[HSE06] V_N + 2H defect close to the interface of Si₃N₄ on the polar faces of GaN, 5.1 Å deep in a-Si₃N₄ on Ga-face GaN (0001), interface 1 (remark: one site in one model; includes a wider rearrangement of the stack; the passivant doesn't stay bonded at the defect; not checked against measurements): binding energy (positive if bound) relative to 2 separate atoms of interstitial H 1.8 Å into the amorphous Si3N4 (Fermi level at mid-gap of GaN) = -2.64 eV, binding energy (positive if bound) relative to 2 separate atoms of interstitial H 1.8 Å into the amorphous Si3N4 (Fermi level at the CBM of GaN) = -0.54 eV